With DFT (PBEsol), we obtain for orthorhombic VW2Si6(110) surface (#71) (8.8 Å slab) a mean distance to the nearest neighbour of 2.526 Å, a distance between the film's outermost nuclei of 7.702 Å and a shortest distance between two atoms of 2.483 Å.